| Formula | Symmetry | Functional | V/N [Å³/atom] |
|---|---|---|---|
| CrCuFeO4 | P4122, tetragonal | r2SCAN+U | 10 |
| Ag3Ba2CuSb4 | P-4m2, tetragonal | r2SCAN+rVV10 | 26 |
| Ag2F5KZn | Immm, orthorhombic | DFT-r2SCAN | 15 |
| Cs2KScBi2 | Ibam | r2SCAN+rVV10 | 44 |